DFT results

formula  symmetry  system  theory  remark  top zone-centre optical mode [1/cm]
fluorite-type CoSi₂  -  -1.5% (001) biaxial strain  DFT (PBEsol)  without LO-TO splitting  361
Co₃Cr₃Ir₂  P6̄m2, No. 187  -  SevenNet-l3i5 (machine-learned potential)  without LO-TO splitting  274
SSeZr  -  2D form, cell parameters taken from SnSSe  DFT (PBEsol)  without LO-TO splitting  312
AlInO₃  R3, No. 146  -  MACE-MPA-0 (machine-learned potential)  without LO-TO splitting  623